{"compound": "Rh vacancy on Si-terminated B20 RhSi(110)", "system": "ideal bulk truncation, energetically most favorable termination", "method": "RPBE + transition-state theory with r²SCAN vibrations", "remark": "the same calculation in r2SCAN missed its lab check on pure metals' adatoms; a lower path may exist", "log10 of the defect's own diffusion coefficient in cm²/s at 300 °C (along [001])": -18.9, "log10 of the surface mass-transport diffusivity δD in cm³/s at 100 °C (along [001], stoichiometric crystal)": -45.1, "log10 of the surface mass-transport diffusivity δD in cm³/s at 300 °C (along [001], stoichiometric crystal)": -32.6, "log10 of the surface mass-transport diffusivity δD in cm³/s at 400 °C (along [001], stoichiometric crystal)": -29.1}
{"compound": "the Nb adatom on Al-terminated D022 Al3Nb(110)", "system": "ideal cut, lowest-energy termination", "method": "RPBE + transition-state theory with r²SCAN vibrations", "remark": "the same calculation in r2SCAN missed its lab check on pure metals' adatoms; its lowest form is Nb on Al's site plus Al adatom; uses lower magnetic states in which it wasn't relaxed", "log10 of the defect's own diffusion coefficient in cm²/s at 300 °C (along [-110])": -11.9, "log10 of the surface mass-transport diffusivity δD in cm³/s at 100 °C (along [-110], stoichiometric crystal)": -49.2, "log10 of the surface mass-transport diffusivity δD in cm³/s at 300 °C (along [-110], stoichiometric crystal)": -35.3, "log10 of the surface mass-transport diffusivity δD in cm³/s at 400 °C (along [-110], stoichiometric crystal)": -31.4}
{"compound": "aluminum vacancy on a D022-structured Al₃Ti surface with (001) orientation and an outermost Al layer", "system": "ideal bulk truncation, energetically most favorable termination", "method": "PBEsol + transition-state theory with r²SCAN vibrations", "remark": "the same calculation in r2SCAN missed its lab check on pure metals' adatoms", "log10 of the defect's own diffusion coefficient in cm²/s at 300 °C": -4.4, "log10 of the surface mass-transport diffusivity δD in cm³/s at 100 °C (stoichiometric crystal)": -22.0, "log10 of the surface mass-transport diffusivity δD in cm³/s at 300 °C (stoichiometric crystal)": -17.5, "log10 of the surface mass-transport diffusivity δD in cm³/s at 400 °C (stoichiometric crystal)": -16.2}
{"compound": "Al vacancy on Al/Sc-terminated C15 Al2Sc(110)", "system": "ideal bulk truncation, energetically most favorable termination", "method": "PBEsol + transition-state theory with r²SCAN vibrations", "remark": "the same calculation in r2SCAN missed its lab check on pure metals' adatoms; its lowest form is Al vacancy plus Al on Sc's site plus Sc on Al's site; this ideal face wouldn't be stable in equilibrium", "log10 of the defect's own diffusion coefficient in cm²/s at 300 °C (along [-110])": -9.2, "log10 of the surface mass-transport diffusivity δD in cm³/s at 100 °C (along [-110], stoichiometric crystal)": -31.6, "log10 of the surface mass-transport diffusivity δD in cm³/s at 300 °C (along [-110], stoichiometric crystal)": -23.9, "log10 of the surface mass-transport diffusivity δD in cm³/s at 400 °C (along [-110], stoichiometric crystal)": -21.7}
{"compound": "Cu adatom on Al-terminated D513 Cu2Al3(0001)", "system": "unreconstructed surface", "method": "RPBE + transition-state theory with an assumed prefactor", "remark": "the same calculation in r2SCAN missed its lab check on pure metals' adatoms; no saddle was resolved above the path's highest minimum; the saddle point is unconfirmed; another, rearranged cut of this plane is lower; this ideal face wouldn't be stable in equilibrium", "log10 of the defect's own diffusion coefficient in cm²/s at 300 °C": -10.5}
{"compound": "platinum dialuminide", "space_group": "#225", "system": "platinum vacancy", "method": "r²SCAN + transition-state theory with r²SCAN vibrations", "remark": "this method missed its lab check on diffusion in compounds; a lower path may exist", "log10 of the defect's own diffusion coefficient in cm²/s at 300 °C": -26.2}
{"compound": "Si atom adsorbed on the Si-terminated C40-TaSi₂(10-10) surface", "system": "terminating atoms displaced, lowest energy found at the periodicity of the truncated bulk", "method": "PBEsol + transition-state theory with r²SCAN vibrations", "remark": "the same calculation in r2SCAN missed its lab check on pure metals' adatoms; its lowest form is Si vacancy plus 2 × Si adatom; a lower path may exist; this form of the face wouldn't be stable in equilibrium", "log10 of the defect's own diffusion coefficient in cm²/s at 300 °C (across [010])": -12.0}
{"compound": "the Ru vacancy on Al/Ru-terminated Os2Al3-type Ru2Al3(112)", "system": "ideal cut, lowest-energy termination", "method": "PBEsol + transition-state theory with r²SCAN vibrations", "remark": "the same calculation in r2SCAN missed its lab check on pure metals' adatoms; this ideal face wouldn't be stable in equilibrium; uses lower magnetic states in which it wasn't relaxed", "log10 of the defect's own diffusion coefficient in cm²/s at 300 °C (along [-110])": -20.7}
{"compound": "Si atom adsorbed on the Si-terminated C49-HfSi₂(021) surface", "system": "unreconstructed surface", "method": "RPBE + transition-state theory with r²SCAN vibrations", "remark": "the same calculation in r2SCAN missed its lab check on pure metals' adatoms; another, rearranged cut of this plane is lower; this ideal face wouldn't be stable in equilibrium", "log10 of the defect's own diffusion coefficient in cm²/s at 300 °C (along [100])": -4.8}
{"compound": "Al surface vacancy at the fcc Al (331) surface", "system": "unreconstructed surface", "method": "RPBE + transition-state theory with r²SCAN vibrations", "remark": "the same calculation in r2SCAN missed its lab check on pure metals' adatoms", "log10 of the defect's own diffusion coefficient in cm²/s at 300 °C (along [-110])": -7.0}
{"compound": "Ni₅Al₃", "space_group": "#65", "system": "nickel vacancy, with lattice parameters ordered a < b", "method": "PBEsol + transition-state theory with r²SCAN vibrations", "remark": "the same calculation in r2SCAN missed its lab check on diffusion in compounds", "log10 of the defect's own diffusion coefficient in cm²/s at 300 °C (along b)": -14.0}
{"compound": "CuAl", "space_group": "C2/m", "system": "Al on Cu's site paired with one Cu vacancy, cell with β = 125°", "method": "r²SCAN + transition-state theory with r²SCAN vibrations", "remark": "this method missed its lab check on diffusion in compounds; a lower path may exist", "log10 of the defect's own diffusion coefficient in cm²/s at 300 °C (along a)": -15.6}
{"compound": "the Si vacancy on Ni/Si-terminated MnP-type NiSi(010)", "system": "ideal cut", "method": "RPBE + transition-state theory with r²SCAN vibrations", "remark": "the same calculation in r2SCAN missed its lab check on pure metals' adatoms; its lowest form is 2 × Si vacancy plus Si on Ni's site plus Ni adatom; a lower form of the defect may exist; this ideal face wouldn't be stable in equilibrium", "log10 of the defect's own diffusion coefficient in cm²/s at 300 °C (along [100])": -8.0, "log10 of the surface mass-transport diffusivity δD in cm³/s at 100 °C (along [100], stoichiometric crystal)": -27.5, "log10 of the surface mass-transport diffusivity δD in cm³/s at 300 °C (along [100], stoichiometric crystal)": -21.3, "log10 of the surface mass-transport diffusivity δD in cm³/s at 400 °C (along [100], stoichiometric crystal)": -19.5}
{"compound": "calcium monosilicide", "space_group": "#63", "system": "calcium vacancy", "method": "r²SCAN + transition-state theory with r²SCAN vibrations", "remark": "this method missed its lab check on diffusion in compounds; uses lower magnetic states in which it wasn't relaxed", "log10 of the defect's own diffusion coefficient in cm²/s at 300 °C (along c)": -12.7}
{"compound": "Ru₂Si", "space_group": "#62", "system": "ruthenium self-interstitial", "method": "RPBE + transition-state theory with r²SCAN vibrations", "remark": "the same calculation in r2SCAN missed its lab check on diffusion in compounds; its lowest form is Ru on Si's site plus Si interstitial", "log10 of the defect's own diffusion coefficient in cm²/s at 300 °C (along b)": -10.7}
{"compound": "Al₅W", "space_group": "#182", "system": "aluminum self-interstitial", "method": "PBEsol + transition-state theory with r²SCAN vibrations", "remark": "the same calculation in r2SCAN missed its lab check on diffusion in compounds", "log10 of the defect's own diffusion coefficient in cm²/s at 300 °C (in the basal plane)": -3.5}
{"compound": "the Ni vacancy on Al/Ni-terminated D513 Ni2Al3(01-11)", "system": "ideal cut, lowest-energy termination", "method": "r²SCAN + transition-state theory with r²SCAN vibrations", "remark": "this method missed its lab check on pure metals' adatoms; a lower path may exist; this ideal face wouldn't be stable in equilibrium", "log10 of the defect's own diffusion coefficient in cm²/s at 300 °C (across [100])": -24.2}
{"compound": "Ir surface vacancy at the fcc Ir (311) surface", "system": "unreconstructed surface", "method": "PBEsol + transition-state theory with r²SCAN vibrations", "remark": "the same calculation in r2SCAN missed its lab check on pure metals' adatoms", "log10 of the defect's own diffusion coefficient in cm²/s at 300 °C (across [0-11])": -19.4, "log10 of the surface mass-transport diffusivity δD in cm³/s at 100 °C (across [0-11])": -46.1, "log10 of the surface mass-transport diffusivity δD in cm³/s at 300 °C (across [0-11])": -32.9, "log10 of the surface mass-transport diffusivity δD in cm³/s at 400 °C (across [0-11])": -29.3}
{"compound": "Al₃Lu", "space_group": "#221", "system": "lutetium vacancy", "method": "PBEsol + transition-state theory with r²SCAN vibrations", "remark": "the same calculation in r2SCAN missed its lab check on diffusion in compounds; a lower path may exist", "log10 of the defect's own diffusion coefficient in cm²/s at 300 °C": -29.8}
{"compound": "yttrium monosilicide", "space_group": "#63", "system": "yttrium self-interstitial", "method": "PBEsol + transition-state theory with r²SCAN vibrations", "remark": "the same calculation in r2SCAN missed its lab check on diffusion in compounds", "log10 of the defect's own diffusion coefficient in cm²/s at 300 °C (along b)": -14.3}
{"compound": "cobalt disilicide", "space_group": "#225", "system": "silicon vacancy", "method": "RPBE + transition-state theory with r²SCAN vibrations", "remark": "the same calculation in r2SCAN missed its lab check on diffusion in compounds; the vibrations may not be converged with the k-points", "log10 of the defect's own diffusion coefficient in cm²/s at 300 °C": -15.3}
{"compound": "atomic Al adsorbed on the Al/Au-terminated surface of (10-1)-oriented P21/m AuAl", "system": "ideal bulk cut, most stable termination, unit cell with β = 92°", "method": "PBEsol + transition-state theory with r²SCAN vibrations", "remark": "the same calculation in r2SCAN missed its lab check on pure metals' adatoms; a lower path may exist; may depend on the cell's size; this ideal face wouldn't be stable in equilibrium", "log10 of the defect's own diffusion coefficient in cm²/s at 300 °C (across [010])": -11.0}
{"compound": "the Ni adatom on Al/Ni-terminated CsCl-type NiAl(211)", "system": "ideal cut", "method": "RPBE + transition-state theory with r²SCAN vibrations", "remark": "the same calculation in r2SCAN missed its lab check on pure metals' adatoms; its lowest form is Ni on Al's site plus Al adatom", "log10 of the defect's own diffusion coefficient in cm²/s at 300 °C (along [01-1])": -10.1, "log10 of the surface mass-transport diffusivity δD in cm³/s at 100 °C (along [01-1], stoichiometric crystal)": -30.0, "log10 of the surface mass-transport diffusivity δD in cm³/s at 300 °C (along [01-1], stoichiometric crystal)": -22.9, "log10 of the surface mass-transport diffusivity δD in cm³/s at 400 °C (along [01-1], stoichiometric crystal)": -21.0}
{"compound": "Ti adatom on the Si/Ti-terminated (001) surface of FeB-type TiSi", "system": "ideal bulk truncation, energetically most favorable termination", "method": "r²SCAN + transition-state theory with r²SCAN vibrations", "remark": "this method missed its lab check on pure metals' adatoms; its lowest form is Ti on Si's site plus Si adatom; a lower path may exist; may include the magnetism of the slab's underside; uses lower magnetic states in which it wasn't relaxed; this ideal face wouldn't be stable in equilibrium", "log10 of the defect's own diffusion coefficient in cm²/s at 300 °C (across [010])": -22.0, "log10 of the surface mass-transport diffusivity δD in cm³/s at 100 °C (across [010], stoichiometric crystal)": -60.7, "log10 of the surface mass-transport diffusivity δD in cm³/s at 300 °C (across [010], stoichiometric crystal)": -42.6, "log10 of the surface mass-transport diffusivity δD in cm³/s at 400 °C (across [010], stoichiometric crystal)": -37.5}
{"compound": "Cu₃Al", "space_group": "#59", "system": "aluminum vacancy, with lattice parameters ordered a < b", "method": "RPBE + transition-state theory with r²SCAN vibrations", "remark": "the same calculation in r2SCAN missed its lab check on diffusion in compounds; its lowest form is Cu vacancy plus Cu on Al's site", "log10 of the defect's own diffusion coefficient in cm²/s at 300 °C (along c)": -31.3}
{"compound": "Al₅Mo", "space_group": "#167", "system": "aluminum self-interstitial", "method": "RPBE + transition-state theory with r²SCAN vibrations", "remark": "the same calculation in r2SCAN missed its lab check on diffusion in compounds; a lower path may exist", "log10 of the defect's own diffusion coefficient in cm²/s at 300 °C (along c)": -4.8}
{"compound": "Ni adatom on Ni/Si-terminated δ-Ni2Si(001)", "system": "ideal bulk truncation, energetically most favorable termination", "method": "r²SCAN + transition-state theory with r²SCAN vibrations", "remark": "this method missed its lab check on pure metals' adatoms; this ideal face wouldn't be stable in equilibrium", "log10 of the defect's own diffusion coefficient in cm²/s at 300 °C (along [010])": -7.9}
{"compound": "dizirconium silicide", "space_group": "#140", "system": "silicon vacancy", "method": "RPBE + transition-state theory with r²SCAN vibrations", "remark": "the same calculation in r2SCAN missed its lab check on diffusion in compounds; a lower path may exist", "log10 of the defect's own diffusion coefficient in cm²/s at 300 °C (in the basal plane)": -45.4}
{"compound": "TiSi2", "space_group": "Fddd", "system": "interstitial Ti, with a the shortest axis and c the longest", "method": "r²SCAN + transition-state theory with r²SCAN vibrations", "remark": "this method missed its lab check on diffusion in compounds", "log10 of the defect's own diffusion coefficient in cm²/s at 300 °C (along b)": -10.4}
{"compound": "Al3Y", "space_group": "P63/mmc", "system": "interstitial Al", "method": "RPBE + transition-state theory with r²SCAN vibrations", "remark": "the same calculation in r2SCAN missed its lab check on diffusion in compounds", "log10 of the defect's own diffusion coefficient in cm²/s at 300 °C (along c)": -5.0}
{"compound": "single Os adatom on the Al-terminated surface of the CsCl-type OsAl(111) slab", "system": "ideal bulk truncation, energetically most favorable termination", "method": "RPBE + transition-state theory with r²SCAN vibrations", "remark": "the same calculation in r2SCAN missed its lab check on pure metals' adatoms; this ideal face wouldn't be stable in equilibrium; uses lower magnetic states in which it wasn't relaxed", "log10 of the defect's own diffusion coefficient in cm²/s at 300 °C": -15.7}
{"compound": "surface monovacancy on (111)-oriented bcc Mo", "system": "unreconstructed surface", "method": "r²SCAN + transition-state theory with r²SCAN vibrations", "remark": "this method missed its lab check on pure metals' adatoms; this ideal face wouldn't be stable in equilibrium", "log10 of the defect's own diffusion coefficient in cm²/s at 300 °C": -14.9, "log10 of the surface mass-transport diffusivity δD in cm³/s at 100 °C": -38.6, "log10 of the surface mass-transport diffusivity δD in cm³/s at 300 °C": -28.2, "log10 of the surface mass-transport diffusivity δD in cm³/s at 400 °C": -25.3}